crystal, space group, functional, atomic volume [Å^3/atom]
Cu₃InTe₄, "P-4m2, No. 115", r2SCAN+rVV10, 27.0
Mn₂NiAl, "I-4m2, No. 119", DFT-r2SCAN, 12.7
Cs₃K₃GeI₈, "R-3m, No. 166", r2SCAN+rVV10, 50.3
V₁₂RhSn₃, "Pmmm, No. 47", DFT-r2SCAN, 14.8
BaYbMgAs₂, "Cmc2₁, No. 36", r2SCAN+rVV10, 27.3
Cs₂AgScI₆, "Fm-3m, No. 225", r2SCAN+rVV10, 40.3
Li₃AuGa₂, "I4₁/amd, No. 141", DFT-r2SCAN, 14.7
PmH2Br, P-3m1, r2SCAN+rVV10, 17.0